Compound, System, Functional, Bond distance between the manganese centre and the ligand's amine N atom [Å], Length of the shortest Mn–OH₂ bond [Å], Longest Mn–water bond distance [Å]
aqueous [Mn(C2H8N2)(H2O)4]²⁺, "octahedral, sextet, ligand bound by 2 amine N; ligand, in any protonation state: ethylenediamine", B3LYP-D4/C-PCM with no outer waters, 2.252, 2.233, 2.253